Computed values

[LDA] antiparallel two-layer stack whose upper CdCl2 layer glides over the lower ZrSe2 layer from AbC AcB to AbC BaC stacking order, sites lettered from the bottom, anions in capitals, strained to a common lattice (remark: not checked against measurements): theoretical interlayer shear strength, sliding out of AbC AcB stacking = 338 MPa